PBEsol on HSE06 geometries gives the vacancy-Al pair (V$_\text{Ga}$–Al$_\text{Ga}$) in wurtzite gallium nitride (charge -2, spin 1/2, about C1 symmetry, nucleus: Ga with 4 N at 1.92 to 1.96 Å, 1.92 Å from the atom with the most spin) (remark: the isotropic part lacks core polarization) a ⁶⁹Ga isotropic hyperfine coupling of -77.0 MHz and a b(⁶⁹Ga) (axial hf term, A∥ = a + 2b) of 1.13 MHz.